Computed values

[DFT (r2SCAN)] tetragonal Au3BiMg2 (space group P4/mmm, no. 123): N(EF) = 0.35 per eV per atom
[DFT (r2SCAN)] orthorhombic AuBa2Mg (space group Amm2, no. 38): N(EF) = 0.75 per eV per atom
[DFT (r2SCAN)] orthorhombic Rh2Si4Y (space group Pnma, no. 62): N(EF) = 0.18 per eV per atom
[DFT (r2SCAN)] rhombohedral BaInPdZn (space group R3m, no. 160): N(EF) = 0.37 per eV per atom
[DFT (r2SCAN)] cubic InRhY4 (space group F-43m, no. 216): N(EF) = 0.54 per eV per atom
[DFT (r2SCAN)] triclinic O10Os2Sm3 (space group P-1, no. 2): N(EF) = 0.21 per eV per atom
[r2SCAN+rVV10] monoclinic AgRb2Se8U3 (space group Cm, no. 8): N(EF) = 0.14 per eV per atom
[DFT (r2SCAN)] rhombohedral BaPd2Si (space group R-3m, no. 166): N(EF) = 0.54 per eV per atom